Simulation summary

compound	space group	case	functional	remark	result
Y2InGaO6	R3	-	PBE	doubtful	hole mass (harmonic mean over directions) 2.551 m_e
Sr$_{2}$TiPbO$_{6}$	P4/mmm	-	PBEsol	doubtful	hole mass (harmonic mean over directions) 0.526 m_e
RbPbI3	Pnma	-	PBE	doubtful	hole mass (harmonic mean over directions) 1.021 m_e
Mg$_{2}$TiGeO$_{6}$	R3	(0001) in-plane biaxial strain of +0.5%	PBE	-	hole mass (harmonic mean over directions) 1.628 m_e; energy relative to the unstrained cell 0.529 meV/atom; mean in-plane stress, positive in tension 1.957 GPa